InGaZnO4 (P2/m), fluorine–tin defect pair (F(i)–Sn(Ga)), ordered cation arrangement, most stable geometry at each charge q
functional: HSE06
remark: the supercell may bias an open shell's anisotropy; not checked against measurements
strain derivative of the defect formation energy, dE_f/dε, for biaxial tension in the (001) plane, q = +1, E_F at the VBM: -148 meV/%
strain derivative of the defect formation energy under uniaxial tension along [100], charge state +1, Fermi level at the VBM: -54 meV/%

HfO2 (Pca21), C on O's site next to C on O's site, in its lowest form at each charge
functional: HSE06
remark: the supercell may bias an open shell's anisotropy; not checked against measurements
strain derivative of the defect formation energy, dE_f/dε, for biaxial tension in the (001) plane, q = +1, E_F at the VBM: -332 meV/%
strain derivative of the defect formation energy under uniaxial tension along [100], charge state +1, Fermi level at the VBM: -136 meV/%

β-Si3N4 (P63/m), interstitial N, in its lowest form at each charge
functional: r²SCAN
remark: the supercell may bias an open shell's anisotropy; not checked against measurements
dE_f/dε for biaxial strain in the (001) plane, tension positive, q = 0: -423 meV/%
rate of change of the formation energy with uniaxial-stress tensile strain along [100], q = 0, lowest value over orientations: -203 meV/%
maximum ∂E_form/∂ε over orientations, uniaxial tension along [100] with lateral relaxation, charge state 0: -22 meV/%

quartz (SiO2) (P3_221), vacancy–magnesium defect pair (VO–MgSi), ground-state structure at each charge state q
functional: HSE06
remark: not checked against measurements
dE_f/dε for biaxial strain in the (001) plane, tension positive, q = 0: -35 meV/%
rate of change of the formation energy with uniaxial-stress tensile strain along [100], q = 0, lowest value over orientations: -23 meV/%
maximum ∂E_form/∂ε over orientations, uniaxial tension along [100] with lateral relaxation, charge state 0: -7 meV/%

beta-Ga2O3, copper dopant on a gallium site (CuGa), ground-state structure at each charge state q
functional: r²SCAN
remark: the supercell may bias an open shell's anisotropy; not checked against measurements
strain derivative of the defect formation energy, dE_f/dε, for biaxial tension in the (001) plane, q = +1, E_F at the VBM: 15 meV/%
strain derivative of the defect formation energy under uniaxial tension along [100], charge state +1, Fermi level at the VBM: 6 meV/%